Simulation summary

GFN1-xTB (tight binding) run on GaB3N2P2 [Imm2], +1.6% biaxial strain in the (010) plane, other dimensions held finished: energy relative to the unstrained cell = 6.840 meV/atom, mean in-plane stress, positive in tension = 4.690 GPa
DFT-PBE run on MoS2, sheet, -1.6% biaxial strain in its plane finished: energy relative to the unstrained cell = 8.206 meV/atom, mean in-plane stress, positive in tension = -2.900 N/m
PET-OMat-S+D3(BJ) (machine-learned potential) run on WMo3S8 [Pmm2], -2.4% (010) biaxial strain finished: energy relative to the unstrained cell = 16.75 meV/atom, mean in-plane stress, positive in tension = -6.528 GPa
MEAM (force field) run on MnCoNi2 [Pmm2], -4.5% biaxial strain in the (001) plane finished: energy relative to the unstrained cell = 36.75 meV/atom, mean in-plane stress, positive in tension = -12.48 GPa
SevenNet-l3i5 (machine-learned potential) run on Cs2AgSbI6 [P4/mmm], +2.4% (100) biaxial strain finished: energy relative to the unstrained cell = 5.171 meV/atom, mean in-plane stress, positive in tension = 0.714 GPa
PET-OMat-S (machine-learned potential) run on TaNbC [P3m1], +4.5% biaxial strain parallel to (10-10), zero out-of-plane strain finished: energy relative to the unstrained cell = 86.12 meV/atom, mean in-plane stress, positive in tension = 19.65 GPa
MACE-MPA-0 (machine-learned potential) run on WMo3N4 [P-6m2], +1.5% (0001) biaxial strain finished: energy relative to the unstrained cell = 11.07 meV/atom, mean in-plane stress, positive in tension = 11.38 GPa
DFT-PBE run on wurtzite BeSe [P6_3mc], +3% (0001) biaxial strain finished: energy relative to the unstrained cell = 21.37 meV/atom, mean in-plane stress, positive in tension = 3.923 GPa
SevenNet-0 (machine-learned potential) run on MnFe2Co2Ni7 [Amm2], -1.2% (001) biaxial strain finished: energy relative to the unstrained cell = 2.737 meV/atom, mean in-plane stress, positive in tension = -3.340 GPa
PET-OMat-S+D3(BJ) (machine-learned potential) run on monoclinic Ga2O3, +2% [010] uniaxial strain finished: energy relative to the unstrained cell = 3.319 meV/atom, uniaxial stress, positive in tension = 4.804 GPa
Stillinger-Weber (force field) run on Zn5SSe3Te [Imm2], +3% biaxial strain parallel to (001), zero out-of-plane strain finished: energy relative to the unstrained cell = 22.78 meV/atom, mean in-plane stress, positive in tension = 4.884 GPa
DFT (LDA) run on CdHgBr4 [P-4m2], +0.75% (001) biaxial strain finished: energy relative to the unstrained cell = 0.161 meV/atom, mean in-plane stress, positive in tension = 0.126 GPa
BLYP run on Ga6SbBi5 [Cm], -4.5% uniaxial strain along [010], other dimensions held (remark: doubtful) finished: energy relative to the unstrained cell = 13.50 meV/atom
CHGNet 0.3.0 (machine-learned potential) run on InGaS2, freestanding sheet, uniaxially strained by +0.5% along a shortest lattice vector finished: energy relative to the unstrained cell = 0.068 meV/atom, uniaxial stress, positive in tension = 0.147 N/m
CHGNet 0.3.0 (machine-learned potential) run on CoNi2Si6 [Immm], +2.25% biaxial strain in the (001) plane, other dimensions held finished: energy relative to the unstrained cell = 13.21 meV/atom, mean in-plane stress, positive in tension = 6.178 GPa
DFT-PBEsol run on Ba2TiSnO6 [P4/mmm], +1% (001) biaxial strain finished: energy relative to the unstrained cell = 2.420 meV/atom, mean in-plane stress, positive in tension = 3.078 GPa